Calculated properties

HSE06@PBE predicts that neutral V<sub>O</sub> (4-fold site) in monoclinic HfO<sub>2</sub> (24-atom cell) has a calculated widest gap in the density of states around E<sub>F</sub> of 3.060 eV and a calculated electronic gap between occupied and empty levels of 2.316 eV. In experiments on undoped HfO2 (monoclinic, P21/c), the band gap is 6.0 eV (approximate). revPBE predicts that Al substituting for Zn (next to 4 S) in CdZn3S2Se2 (P3m1) (8.33% Al) has a calculated widest gap in the density of states around E<sub>F</sub> of 0.630 eV and a calculated electronic gap between occupied and empty levels of 0.000 eV. HSE06 predicts that P<sub>S</sub> (next to 3 Sn) in rhombohedral HfSn<sub>3</sub>S<sub>8</sub> (R-3m) (1 in 32) has a calculated widest gap in the density of states around E<sub>F</sub> of 1.107 eV, a calculated electronic gap between occupied and empty levels of 1.107 eV, a net spin magnetic moment per cell of 1 μB and a largest local magnetic moment (spin contribution) of 0.311 μB. HSE06@PBE gives neutral V<sub>Y</sub> (site 2 of 2) in trigonal GaY<sub>2</sub>N<sub>3</sub> (P3m1) (24-atom cell) (remark: doubtful) a calculated widest gap in the density of states around E<sub>F</sub> of 0.782 eV.